Computed values

Q: What does HSE give for Ag₈Cu in P-1, No. 2?
A: The calculated VBM–CBM gap is 0.00 eV.